{"compound": "Ag₂SiS₃(100) surface", "space_group": "Imm2, no. 44", "method": "r2SCAN+rVV10", "ionization energy [eV]": 5.7}
{"compound": "La4Cu2O9", "space_group": "Pbcn", "system": "(010) surface", "method": "r2SCAN+U", "ionization energy [eV]": 5.3}